First-principles data

a mean-field microkinetic model on rev-vdW-DF2 (worse than guessing on published processes) run on thermal Rh ALD (CpRh(COD) + CH3CH(CH3)OH) on Rh(111), doses: 10 Pa for 2 s then 100 Pa for 10 s, with 5 s purges, cod: 1,5-cyclooctadiene (remark: this model missed its lab check; the model has no sink for the precursor's carbon, so any that stays limits growth; no growth of Rh, with solid C favoured; that may be false, as this functional puts deposition too far uphill) finished: net Rh atom uptake per ALD cycle at 100 °C = 0.00 atoms/nm², net Rh atom uptake per ALD cycle at 200 °C = 0.00 atoms/nm², net Rh atom uptake per ALD cycle at 300 °C = 0.00 atoms/nm², net Rh atom uptake per ALD cycle at 400 °C = 0.00 atoms/nm²